Simulation summary

PBEsol on HSE06 geometries run on wurtzite gallium mononitride (P6_3mc, #186), zinc on the gallium site (ZnGa), charge 0, spin 1/2, about Cs symmetry, nucleus: Ga with 4 N at 1.93 to 1.96 Å, 5.0 Å from the atom with the most spin, mean of 2 alike (remark: the isotropic part lacks core polarization) finished: gallium-69 contact hyperfine constant = -12.4 MHz, dipolar hyperfine coupling T(⁶⁹Ga) (A∥ = A_iso + 2T) = 2.82 MHz
DFT-HSE06 run on β-Ga2O3 (C2/m), Mg on Ga's site next to a vacancy of O, charge 0, spin 1/2, on the O site with 3 Ga at a mean 1.91 Å and the Ga site with 6 O at a mean 2.00 Å, about C1 symmetry, nucleus: Ga with 3 O at 1.84 to 1.87 Å, with the most spin (remark: this charge is never the stable one; the isotropic part lacks core polarization) finished: gallium-69 contact hyperfine constant = 2413 MHz, dipolar hyperfine coupling T(⁶⁹Ga) (A∥ = A_iso + 2T) = 79.6 MHz